{"compound": "O_i point defect near the interface of a-Al2O3 on a-InGaZn4O7", "system": "4.3 Å into the amorphous InGaZn4O7 from interface 1, bonded to 1 Ga + 1 In + 2 Zn at charge 0, bonded to 2 Al + 1 In + 1 Zn at charge -2", "method": "HSE06", "remark": "one site in one model; includes a wider rearrangement of the stack; the defect moves or rebonds away from this site; not converged with the cell's size; its depth differs with its charge; this method missed its lab check", "U_eff = E(q+1) + E(q−1) − 2E(q) at q = -1 [eV]": -1.60}
{"compound": "m-WO3(001), initially bare, θ(HBr) = 2.8 nm⁻²", "system": "1.08 nm² supercell", "method": "r²SCAN+rVV10", "q_Br from Bader charge analysis, averaged over added Br with 1 W in the first coordination shell [e]": -0.46, "⟨d(Br–W)⟩ for added Br bonded to 1 W [angstrom]": 2.558}
{"compound": "theta-alumina", "space_group": "#12", "system": "Mg at the Al position complexed with Mg at the Al position, charge 0, spin 1, on the Al site with 6 O at a mean 1.93 Å and the Al site with 6 O at a mean 1.93 Å, about Ci symmetry, nucleus: O with 2 Al at 1.75 to 1.92 Å and 2 Mg at 2.01 to 2.06 Å, 2.83 Å from the atom with the most spin, mean of 2 alike", "method": "r²SCAN on HSE06 geometries", "remark": "in a test radical the isotropic part was over 25% off the all-electron value", "isotropic ¹⁷O HFCC [MHz]": -2.67, "anisotropic ¹⁷O hyperfine coupling constant b (A∥ = a + 2b) [MHz]": -3.85}
{"compound": "CH3CC adsorbed on CoSi2(110) exposing both Co and Si atoms", "method": "optB88-vdW//rev-vdW-DF2", "remark": "the same calculation in rev-vdW-DF2 missed its lab check", "formation energy ΔE_f with respect to gaseous CH4 and H2 [eV]": 3.49}
{"compound": "ferromagnetic Ni(100) with one Ni atom at a depth of 3.4 Å replaced by I", "method": "BEEF-vdW on rescaled rev-vdW-DF2 geometries", "remark": "the same calculation in rev-vdW-DF2 missed its lab check on pure metals", "substitution energy with I referenced to HI(g) − ½ H2(g) and Ni to ferromagnetic bulk Ni [eV]": 2.24, "E_segr from a like site at 5.2 Å depth to this site (negative if exothermic) [eV]": 0.01}
{"compound": "gaseous AlH((CH3)3CNH)(CH3)", "method": "ωB97X-D3(BJ)", "electric dipole magnitude [D]": 1.26}
{"compound": "zinc-blende boron nitride", "system": "Si at the B position complexed with the N vacancy, charge 0, spin 1, about C3v symmetry, nucleus: Si with 3 N at 1.85 Å and 3 B at 2.18 Å, part of the defect and with the most spin", "method": "DD-PBE0 on HSE06 geometries", "remark": "the isotropic part lacks core polarization", "²⁹Si a_iso [MHz]": 55.2, "²⁹Si anisotropic HFCC A_aniso (A∥ = A_iso + 2A_aniso) [MHz]": 13.0}
{"compound": "non-crystalline In-Ga oxide of metal composition In:Ga = 1:1", "system": "In atom (bonded to 5 O; 3.83 Å from the defect) at an O vacancy holding one H (charge -1; as H on metal; the missing O was bonded to 4 In; nearest metals In at 2.0 Å, In at 2.1 Å, In at 2.3 Å, In at 2.4 Å and In at 3.8 Å)", "method": "LAK on r²SCAN geometries", "remark": "such values missed their lab check, which had only other elements; a learned potential made the glass; it may ionize in a larger cell; metals trap two of the electrons, and in HSE06 such forms are almost never as stable as charge +1", "nuclear quadrupole interaction constant C_Q(¹¹⁵In) [MHz]": -160}
{"compound": "Cl-covered Si(110)", "system": "neutral N atom on Si's site, 1.25 nm² cell", "method": "rev-vdW-DF2//r²SCAN+rVV10", "remark": "r2SCAN+rVV10 missed its lab check; includes the strain of a crowded layer", "segregation energy from the sixth atomic layer to the top atomic layer, with that site's Cl released to the gas as ½ Cl2 (negative if favourable) [eV]": -1.20}
{"compound": "clean (010) face of beta-Ga2O3", "system": "etch step SF4(g) → F (on 2 Ga) + SF3 (on 1 O) (SF4 breaking its S-F bond), cell area 1.37 nm²", "method": "r²SCAN+rVV10", "remark": "not checked against measurements; the surface is metastable, as it has a lower form", "product energy relative to the separated reactants [eV]": -2.36}
{"compound": "zinc-blende Si0.5Ge0.5", "space_group": "#216", "system": "Hg at the Si position, spin-1/2 center in the ordered alloy, -1 charge state, symmetry close to Cs", "method": "DD-PBE0 on HSE06 geometries", "remark": "sensitive to the k-mesh", "spin population summed over all Ge atoms [electrons]": 0.58, "spin population summed over all Hg atoms [electrons]": 0.11, "spin population summed over all Si atoms [electrons]": 0.31}
{"compound": "amorphous Ga-Zn oxide (Ga:Zn = 1:2)", "system": "O atom (neighbours Zn at 1.94 Å (which has 3 O), Ga at 1.95 Å (4 O), Zn at 2.02 Å (4 O), Zn at 2.14 Å (5 O); 3.47 Å from the defect) at an O vacancy (charge +2; the missing O was bonded to 1 Ga and 3 Zn; nearest metals Zn at 2.3 Å, Zn at 2.4 Å, Zn at 2.7 Å, Ga at 3.0 Å and Ga at 3.5 Å), 1 eV broadening, energy scale calibrated to ZnO's measured peak", "method": "LAK with a full core hole on r²SCAN geometries", "remark": "not checked against measurements; a learned potential made the glass", "X-ray absorption cross-section σ at O K-edge peak 1 of 4 [Mb]": 0.95, "O K-edge XAS intensity at the top of peak 2 of 4 (as a cross section) [Mb]": 1.07, "O K-edge XANES peak cross-section (peak 3 of 4) [Mb]": 0.85, "σ_abs at the 4th of 4 O K-edge maxima [Mb]": 0.45}
{"compound": "w-aluminum nitride", "system": "Ga at the Al position complexed with an interstitial H atom, charge 0, spin 1/2, about Cs symmetry, nucleus: Al with 4 N at 1.90 to 1.92 Å and 1 H at 1.97 Å, 1.97 Å from the atom with the most spin, mean of 2 alike", "method": "DD-PBE0 on HSE06 geometries", "remark": "this charge is never the stable one; the isotropic part lacks core polarization", "isotropic ²⁷Al HFCC [MHz]": -12.6, "²⁷Al anisotropic hyperfine constant b (A∥ = a + 2b) [MHz]": 1.35}
{"compound": "hydroxylated hexagonal La2O3(0001), with 10.0 OH per nm²", "system": "N atom (in C8H20N2OTa; bonded to 2 C and Ta) of the adsorbed product of the step O-Ta(NtBu)(NEt2)2* + H2O → O-Ta(NtBu)(NEt2)(OH)* + HNEt2 (earlier: Ta(NtBu)(NEt2)3 binds at O-H and loses NEt2 as HNEt2), coverage 0.83 per nm²", "method": "HSE06 ΔSCF on r²SCAN+rVV10 geometries", "remark": "its lab check passed, but had no case like this; one of several forms of this termination; the surface is metastable, as it has a lower form; the product may have lower forms; a little less sure, as it converged slowly", "N 1s core-level binding energy (CLBE, from the surface's pre-adsorption vacuum level, aligned to one measured peak) [eV]": 401.42}
{"compound": "InGaZnO4 (IGZO)", "space_group": "#10", "system": "oxygen divacancy, Ga and Zn ordered in rows, charge +1, spin 1/2, on the O site with 3 In and 1 Zn at a mean 2.12 Å and the O site with 3 In and 1 Zn at a mean 2.12 Å, about C2h symmetry, nucleus: In with 4 O at 2.17 to 2.26 Å, 3.3 Å from the atom with the most spin, mean of 2 alike", "method": "r²SCAN on HSE06 geometries", "remark": "this charge is never the stable one; the isotropic part lacks core polarization", "indium-115 isotropic HFC constant [MHz]": -299, "anisotropic ¹¹⁵In hyperfine interaction constant b (A∥ = a + 2b) [MHz]": 28.4}
{"compound": "pre-reactive complex for the silylation reaction ReCl5 + Si2H6 → Re(SiH3)Cl4 + SiH3Cl in the gas phase", "system": "triplet state", "method": "ωB97X-V", "length of the extra rhenium-hydrogen bond connecting the two reaction partners [angstrom]": 1.96, "Mayer bond order of the additional Re–H bond between the two reactants": 0.29, "sum of Hirshfeld charges on the atoms of the first reactant [e]": -0.11, "fragment spin population of reactant 1": 2.00}
{"compound": "gas-phase dissociative ionization e⁻ + AlCl2(StBu) → AlCl(StBu) + Cl⁺ + 2 e⁻", "method": "CCSD(T)//ωB97X-D3(BJ)", "remark": "not checked against measurements", "0 K thermochemical limit for the reaction [eV]": 17.91}
{"compound": "ordered Ga0.25Al0.75P", "space_group": "#215", "system": "interstitial Mg atom, chemically ordered alloy", "method": "r2SCAN", "Bader charge of the Mg atom in charge state +2 [e]": 1.65, "Bader charge of the Mg atom in charge state 0 [e]": 1.62}
{"compound": "gaseous PtBr2(CO)", "system": "name: dibromo(carbonyl)platinum", "method": "binary-encounter-Bethe (BEB) theory on G0W0 levels//ωB97X-D3(BJ)", "remark": "not checked against measurements", "10 eV total electron ionisation (EI) cross-section [Å²]": 0.0895, "12 eV total electron ionisation (EI) cross-section [Å²]": 1.11, "15 eV total electron ionisation (EI) cross-section [Å²]": 3.68, "20 eV total electron ionisation (EI) cross-section [Å²]": 7.60, "30 eV total electron ionisation (EI) cross-section [Å²]": 12.8, "50 eV total electron ionisation (EI) cross-section [Å²]": 16.7}
{"compound": "an O vacancy near the interface of monoclinic ZrO2(001) on amorphous SiO2", "system": "3.5 Å into the monoclinic ZrO2 from interface 2, at a site bonded to 3 Zr, Fermi level at the VBM of monoclinic ZrO2, against O2 molecules", "method": "HSE06", "remark": "one site in one model; a nearby site is lower; a lower state of another sort isn't counted; not checked against measurements", "E^f (q = +1) [eV]": 2.15}
{"compound": "4H-silicon carbide", "system": "Fe at the Si position, 4H, Si(h) site, charge state +2, 2 unpaired electrons, free-carrier scattering neglected, defect concentration 1×10²⁰ cm⁻³", "method": "r²SCAN + T-matrix and Boltzmann transport", "remark": "this method missed its lab check on dopants that give free carriers; the defect's scattering is probably a little low; leaves out scattering by the defect's spin or reorientation", "mean defect-induced phonon scattering rate at 2 THz [ns⁻¹]": 0.20, "mean defect-induced phonon scattering rate at 3 THz [ns⁻¹]": 1.1, "mean defect-induced phonon scattering rate at 4 THz [ns⁻¹]": 4.1, "mean defect-induced phonon scattering rate at 6 THz [ns⁻¹]": 84, "mean defect-induced phonon scattering rate at 8 THz [ns⁻¹]": 130, "mean defect-induced phonon scattering rate at 12 THz [ns⁻¹]": 97}
{"compound": "monoclinic zirconia", "system": "Hf at the Zr position complexed with an interstitial H atom, charge -1, atom: Zr with 1 H at 2.00 Å and 7 O at 2.07 to 2.36 Å, 2.0 Å from the defect", "method": "PBEsol ΔSCF on r²SCAN geometries", "remark": "such values missed their lab check, which had only other elements", "Zr 3d core-level binding energy shift from the defect-free crystal [eV]": -0.52}
{"compound": "I/Nb(110) with 9.8 I atoms nm⁻² adsorbed on the originally clean surface", "system": "reaction I(g) → I(surface), 0.92 nm² supercell", "method": "r²SCAN+rVV10", "remark": "this method missed its lab check; a rebuilt layer, which a real surface needn't reach", "integral reaction energy at this coverage, averaged from zero coverage [eV]": -3.24}
{"compound": "an extra Mn atom in amorphous Al2O3", "system": "mean over cells' lowest sites", "method": "PBEsol on r²SCAN geometries", "remark": "not checked against measurements; a learned potential made the glass; charge or spin leaves the guest in some cells", "charge-state transition level (+2/+1) referenced to the VBM [eV]": 2.77}
{"compound": "gas-phase abstraction MoHCp(CO)3 + Cl → MoCp(CO)3 + HCl", "method": "transition-state theory with Eckart tunneling on r²SCAN-D4//ωB97X-D3(BJ)", "remark": "not checked against measurements; in ωB97M-V at 300 °C it's limited by collisions, so only an upper bound; overstated, as the saddle lies below the reactants", "log₁₀[k_∞(100 °C)/(cm³ molec⁻¹ s⁻¹)]": -9.4, "log₁₀[k_∞(200 °C)/(cm³ molec⁻¹ s⁻¹)]": -9.4, "log₁₀[k_∞(300 °C)/(cm³ molec⁻¹ s⁻¹)]": -9.3, "log₁₀[k_∞(400 °C)/(cm³ molec⁻¹ s⁻¹)]": -9.3}
{"compound": "the gas-phase protolysis AlH(CH3)(NH2) + NH3 → AlH(NH2)2 + CH4", "method": "transition-state theory with Eckart tunneling on CCSD(T)//ωB97X-D3(BJ)", "remark": "the same calculation in ωB97M-V missed its lab check on rates", "log₁₀[k_∞(100 °C)/(cm³ molec⁻¹ s⁻¹)]": -19.0, "log₁₀[k_∞(200 °C)/(cm³ molec⁻¹ s⁻¹)]": -17.8, "log₁₀[k_∞(300 °C)/(cm³ molec⁻¹ s⁻¹)]": -17.0, "log₁₀[k_∞(400 °C)/(cm³ molec⁻¹ s⁻¹)]": -16.3}
{"compound": "wurtzite ZnO", "space_group": "P63mc", "system": "Tc on Zn's site, charge +3, spin 1, about C3v symmetry, nucleus: O with 1 Tc at 1.83 Å and 3 Zn at 2.13 to 2.24 Å, 1.83 Å from the atom with the most spin, mean of 3 alike", "method": "HSE06", "integrated p spin density inside the atomic PAW sphere [electrons]": 0.048}
{"compound": "β-silicon nitride", "space_group": "#176", "system": "Hf at the Si position complexed with the N vacancy, N site, CN = 3 (Si), d_avg = 1.73 Å, M = 0 μB (q = +3), 1 μB (q = +2), metastable at q = +2", "method": "r2SCAN", "remark": "one charge is never the lowest (negative U); one vibration describes it poorly; one charge would lose its carrier to a band; such barriers missed their lab check, and real ones can be far lower", "classical hole trapping barrier from configuration-coordinate potential energy curves, defect charge +2 before capture [eV]": 0.60}
{"compound": "monoclinic hafnium oxide", "system": "C at the O position complexed with La at the Hf position, charge +2, spin 1/2, on the O site with 3 Hf at a mean 2.08 Å, about C1 symmetry, nucleus: C with 2 O at 1.40 to 1.42 Å and 2 Hf at 2.37 to 2.47 Å, part of the defect and with the most spin", "method": "r²SCAN on HSE06 geometries", "remark": "in a test radical the isotropic part was over 25% off the all-electron value", "isotropic ¹³C hyperfine coupling constant [MHz]": 165, "axial component b of the carbon-13 hyperfine tensor (A∥ = a + 2b) [MHz]": 70.4}
{"compound": "gaseous Si(GeH3)F3", "system": "name: trifluoro(germyl)silane", "method": "G0W0@ωB97X-D3(BJ)//ωB97X-D3(BJ)", "negative of the energy of occupied level 7 relative to vacuum, counted from the highest, degenerate levels grouped [eV]": 18.2, "negative of the energy of occupied level 8 relative to vacuum, counted from the highest, degenerate levels grouped [eV]": 19.4}
{"compound": "δ-ZnCl2(100)", "system": "ligand transfer Cl* + Zn(C2H5)2 → C2H5* + ZnCl(C2H5), which hands C2H5 to a top Zn atom (originally bonded to 4 Cl), 1.82 nm² cell", "method": "ωB97M-V//r²SCAN+rVV10", "remark": "r2SCAN+rVV10 missed its lab check on barriers; a lower path may exist; the saddle may be that of another motion", "activation energy from the adsorbed state [eV]": 0.81, "E_TS − E_separated reactants [eV]": 0.22, "E_a,rev (from an intermediate) [eV]": 0.15, "overall activation energy with desorption included, taken as the largest climb from any state to a later one [eV]": 1.13}
{"compound": "non-crystalline In-Zn oxide of metal composition In:Zn = 1:3", "system": "O atom (bonded to 2 In and 2 Zn; 3.28 Å from the defect) at an O vacancy with one H 2.1 Å away (charge -1; as H on metal; the missing O was bonded to 2 In and 2 Zn; the metals nearest to the vacant site are Zn at 1.7 Å, In at 2.0 Å, Zn at 2.3 Å, In at 2.6 Å and Zn at 2.6 Å)", "method": "r2SCAN", "remark": "such values missed their lab check; a learned potential made the glass; it may ionize in a larger cell; metals trap two of the electrons, and in HSE06 such forms are almost never as stable as charge +1", "nuclear quadrupole coupling constant C_Q of ¹⁷O [MHz]": 3.01, "quadrupolar asymmetry parameter η_Q": 0.48}